wurtzite GaN [P6_3mc], complex of Ga-site Li and Ga-site Fe, charge -1, spin 3, about Cs symmetry, nucleus: Ga with 4 N at 1.92 to 1.95 Å, 5.23 Å from the atom with the most spin by DD-PBE0 on HSE06 geometries (remark: a state with opposed spins is lower; not HSE06's ground state) → quadrupole coupling eQVzz/h of ⁶⁹Ga 13.4 MHz, net spin on the atom (in its Voronoi cell) -0.003 electrons